Calculated properties

hexagonal Hf3In [P6_3/mmc, no. 194]
functional: SCAN
mean atomic volume: 21.0 Å^3/atom

tetragonal Nb5S2 [I4/mmm, no. 139]
functional: BLYP
remark: doubtful: it includes the strain energy of another functional's geometry
formation enthalpy: -0.50 eV atom⁻¹

orthorhombic MoCoGe [Pnma, no. 62]
functional: r2SCAN meta-GGA
formation enthalpy: -0.08 eV atom⁻¹

SrNbIr [P4/nmm]
functional: rev-vdW-DF2
DOS within ~0.4 eV of E_F: 0.800 states/eV per atom